NbVW₂S₇Se (Pm); LDA+SOC (remark: doubtful: it includes the strain energy of another functional's geometry); energy of mixing from Nb2W2S7Se and V2W2S7Se in the Pm structure: 9.560 meV/atom